trigonal La2PdPtBi2 in P3m1, #156 was studied in HSE06 with spin-orbit coupling, where its decrease in the HSE06 bandgap on including SOC equals 0.00 eV.